Q: What does PET-OMAD-S (machine-learned potential) give for hexagonal Pt$_4$Ge$_3$Si$_3$ in P$\bar{6}$m2, #187 ([11$\bar{2}$0] axis strained by +3%, remaining dimensions unchanged)?
A: The strain energy E$_s$ is 8.248 meV per atom and the applied uniaxial stress (σ > 0 for tension) is 5.103 GPa.

Q: What does PBEsol give for MgTiN2 in P3m1 (at 12 GPa)?
A: The theoretical minimum direct energy gap is 0.636 eV.